DFT results

Calculations on Ga$_7$MnNd$_8$O$_{24}$ in P$\bar{1}$ with r2SCAN+U yield an E$_{form}$ of -3.0 eV/atom. With r2SCAN+rVV10, we obtain for ordered CuAlSe$_{1.5}$S$_{0.5}$ in C2 an E$_{form}$ of -0.8 eV/atom. Calculations on orthorhombic Pd6CeCa5 in Cmmm with r²SCAN yield an E$_{form}$ of -0.7 eV/atom. Calculations on AuMn$_6$O$_{24}$P$_7$ in P2$_1$/m with r2SCAN+U yield an E$_{form}$ of -2.3 eV/atom. Calculations on Ag$_2$HgS$_3$SeSi in Pc with r2SCAN+rVV10 yield an E$_{form}$ of -0.4 eV/atom. With HSE06, we obtain for Ca$_5$Ge$_2$N$_6$ in C2/c an E$_{form}$ of -0.8 eV/atom. Calculations on SiTe in P-3m1 with r2SCAN+rVV10 yield an E$_{form}$ of 0.1 eV/atom. Calculations on Bi24RuTe23Se24 in Cm with r2SCAN+rVV10 yield an E$_{form}$ of -0.2 eV/atom. Calculations on ordered Ba$_{0.2}$Sr$_{0.8}$TiO$_3$ in P4/mmm with HSE06 yield an E$_{form}$ of -3.3 eV/atom. With HSEsol, we obtain for ordered Ag$_4$ZrSe$_{3.875}$S$_{0.125}$ in Cm an E$_{form}$ of -0.6 eV/atom. Calculations on Cu$_4$La$_3$Sn$_4$ in Immm with r²SCAN yield an E$_{form}$ of -0.6 eV/atom. Calculations on AgHgSbSe$_2$ in P2$_1$/m with r2SCAN+rVV10 yield an E$_{form}$ of -0.1 eV/atom. Calculations on Ge$_2$Ru$_3$V$_2$ in R3m with r²SCAN yield an E$_{form}$ of -0.4 eV/atom. With r2SCAN+rVV10, we obtain for Ni$_2$Te$_3$V in P2$_1$/m an E$_{form}$ of -0.3 eV/atom. Calculations on HgPSbSn$_3$ in P2$_1$/m with r2SCAN+rVV10 yield an E$_{form}$ of 0.1 eV/atom. Calculations on CoGaAl in Pnma with r²SCAN yield an E$_{form}$ of -0.3 eV/atom. Calculations on BaNdEuNbO6 in P-1 with r²SCAN yield an E$_{form}$ of -3.3 eV/atom. With r²SCAN, we obtain for Hf$_2$Mn$_3$Ta in P4/mmm (NM calculation) an E$_{form}$ of 0.0 eV/atom. With r2SCAN+rVV10, we obtain for SnTaS2 in P63/mmc an E$_{form}$ of -1.0 eV/atom. With r2SCAN+rVV10, we obtain for TbGeBi in Cmcm an E$_{form}$ of -0.7 eV/atom. Calculations on As$_2$GeIn$_4$Te in I$\bar{4}$2m with r2SCAN+rVV10 yield an E$_{form}$ of -0.3 eV/atom. Calculations on As$_3$SeZr$_2$ in P$\bar{4}$m2 (NM calculation) with r²SCAN yield an E$_{form}$ of -0.9 eV/atom. Calculations on Mn$_3$Ni$_2$O$_8$ in C2/m with r2SCAN+U yield an E$_{form}$ of -1.7 eV/atom. Calculations on AgInS$_4$Zn$_2$ in I$\bar{4}$2m with r2SCAN+rVV10 yield an E$_{form}$ of -0.7 eV/atom.